Computed values

the reaction AlH(CH3)Br* → Al(CH3)Br* + H* on Al-terminated Al3Ti(110)
functional: rev-vdW-DF2
Al-H distance in the transition state (breaking bond): 1.93 Å
magnitude of the transition state's imaginary frequency (rigid slab): 21 cm-1
net Bader charge on the adsorbate in the transition state: -0.95 e
zero-point correction to the forward barrier: -0.05 eV

reaction AlH3(N(CH3)3)* → AlH2(N(CH3)3)* + H* on Al-terminated θ-CuAl2(001) precovered with 2.2 dmap per nm², 1.83 nm² cell, dmap: 1-dimethylamino-2-propoxide
functional: rev-vdW-DF2
remark: the saddle has no imaginary mode on a rigid slab; the surface itself rearranges
Al-H distance in the transition state (breaking bond): 2.77 Å
net Bader charge on the adsorbate in the transition state: -0.68 e
zero-point correction to the forward barrier: -0.11 eV

bond-breaking step that turns adsorbed AlH(CH3)Br into adsorbed Al(CH3)Br plus hydrogen adatom on Al/Sc-terminated Al3Sc(111)
functional: rev-vdW-DF2
Al-H distance in the transition state (breaking bond): 2.09 Å
magnitude of the transition state's imaginary frequency (rigid slab): 252 cm-1
net Bader charge on the adsorbate in the transition state: -1.07 e
zero-point correction to the forward barrier: -0.04 eV